Calculated properties

[DFT (PBEsol)] La6IrCoPt2 (space group R3), neutral Pt interstitial, 30-atom cell: average DOS within approximately ±0.4 eV of the Fermi level = 0.757 states/eV per atom
[DFT (PBEsol)] ZnMn2Te4 (space group I41/amd), aluminum-on-zinc substitution, 1 in 4: average DOS within approximately ±0.4 eV of the Fermi level = 0.645 states/eV per atom, spin polarization near the Fermi level = 0.58 %, net magnetic moment of the simulation cell (spin only) = 30.71 Bohr magnetons, maximum local spin moment = 3.746 Bohr magnetons
[HISS] Sc6Ru5Co (space group Immm): average DOS within approximately ±0.4 eV of the Fermi level = 0.461 states/eV per atom
[EV93] IrO2 (space group Pa-3), silicon-on-oxygen substitution, 1 in 32: average DOS within approximately ±0.4 eV of the Fermi level = 0.606 states/eV per atom
[r2SCAN+rVV10] Hf2FeCu (space group Fm-3m): average DOS within approximately ±0.4 eV of the Fermi level = 0.672 states/eV per atom, spin polarization near the Fermi level = -6.91 %, maximum local spin moment = 1.526 Bohr magnetons
[DFT (PBEsol)] Ag12CuIn3 (space group P4/mmm), neutral O interstitial, 32-atom cell: average DOS within approximately ±0.4 eV of the Fermi level = 0.293 states/eV per atom
[optPBE-vdW] Ti2Pd3 (space group Cmcm), (010) surface plane, 7.0 Å film: average DOS within approximately ±0.4 eV of the Fermi level = 1.038 states/eV per atom
[r2SCAN+D3(BJ)-ATM] Sc8As3Se4 (space group C2/m), sulfur-on-selenium substitution (site 1 of 3), 25% S: average DOS within approximately ±0.4 eV of the Fermi level = 0.454 states/eV per atom
[r2SCAN meta-GGA] Ti (space group P6/mmm), silicon on a lattice site (11-fold site), 1 in 36: average DOS within approximately ±0.4 eV of the Fermi level = 1.027 states/eV per atom
[optB88-vdW] Y2IrIn (space group P4/mmm): average DOS within approximately ±0.4 eV of the Fermi level = 0.584 states/eV per atom
[r2SCAN meta-GGA] YAgIn5 (space group P4/mmm): average DOS within approximately ±0.4 eV of the Fermi level = 0.396 states/eV per atom
[HSE06 hybrid DFT] La2Pt3As (space group Fmmm), phosphorus-on-arsenic substitution, 1 in 6: average DOS within approximately ±0.4 eV of the Fermi level = 0.344 states/eV per atom
[HSE06 hybrid DFT] TiCu3S4 (space group I-42m), neutral titanium vacancy defect, 32-atom cell: average DOS within approximately ±0.4 eV of the Fermi level = 0.546 states/eV per atom
[DFT (PBEsol)] HfPtNiZn (space group F-43m): average DOS within approximately ±0.4 eV of the Fermi level = 0.586 states/eV per atom
[HSE06 hybrid DFT] BaFe2C2 (space group I4/mmm), neutral iron vacancy defect, 25-atom cell: average DOS within approximately ±0.4 eV of the Fermi level = 0.301 states/eV per atom
[r2SCAN meta-GGA] VCrFeGa (space group F-43m) (remark: doubtful): average DOS within approximately ±0.4 eV of the Fermi level = 0.791 states/eV per atom, spin polarization near the Fermi level = -8.86 %, maximum local spin moment = 2.543 Bohr magnetons
[HSE06 hybrid DFT] Zr2Nb2Pd (space group I4/mmm), neutral palladium vacancy defect, 25-atom cell: average DOS within approximately ±0.4 eV of the Fermi level = 0.747 states/eV per atom
[r2SCAN+SOC] Cu2NiZnTe4 (space group I-42m): average DOS within approximately ±0.4 eV of the Fermi level = 0.685 states/eV per atom
[HSE06 hybrid DFT] MnNi5P (space group P4/mmm), neutral phosphorus vacancy defect, 28-atom cell: average DOS within approximately ±0.4 eV of the Fermi level = 0.329 states/eV per atom, spin polarization near the Fermi level = -17.92 %, net magnetic moment of the simulation cell (spin only) = 26.41 Bohr magnetons, maximum local spin moment = 4.099 Bohr magnetons
[LAK] Ta2MoGe2Si4 (space group C2): average DOS within approximately ±0.4 eV of the Fermi level = 0.285 states/eV per atom
[DFT-LDA] Hf3Si2 (space group P4/mbm), neutral hafnium self-interstitial, 30-atom cell: average DOS within approximately ±0.4 eV of the Fermi level = 0.524 states/eV per atom
[r2SCAN meta-GGA] PtPd3Ni4 (space group C2/m): average DOS within approximately ±0.4 eV of the Fermi level = 1.060 states/eV per atom, maximum local spin moment = 0.978 Bohr magnetons
[r2SCAN meta-GGA] AlB2-type ZrB2 (space group P6/mmm), Ga substituting for B, 1 in 16: average DOS within approximately ±0.4 eV of the Fermi level = 0.106 states/eV per atom
[HSE06 hybrid DFT] BaCu2O3 (space group Cmmm), neutral O vacancy (3-fold site), 36-atom cell: average DOS within approximately ±0.4 eV of the Fermi level = 0.168 states/eV per atom